Calculated properties

Compound & Case & Method & d(C–I) at the transition state for the bond being cleaved [Å] & Absolute value of the transition-state imaginary frequency, frozen slab [1/cm] & q$_{ads}$(TS), net Bader charge [e] & Zero-point vibrational energy correction to the forward reaction barrier [eV] \\
\hline
CH$_3$CH$_2$I(ad) → C$_2$H$_5$(ad) + I(ad) on Cp/Mo(110) (Cp precoverage 2.3 × 10¹⁴ cm⁻²) & slab area 1.75 × 10⁻¹⁴ cm² per cell & rev-vdW-DF2 & 2.68 & 85 & -0.40 & -0.04 \\
CH$_3$CH$_2$I(a) → C$_2$H$_5$(a) + I(a) on the Ir(111) surface with a preadsorbed fluorine density of 11.6 atoms/nm² & slab area 1.03 × 10⁻¹⁴ cm² per cell & rev-vdW-DF2 & 3.17 & 127 & 0.83 & -0.09 \\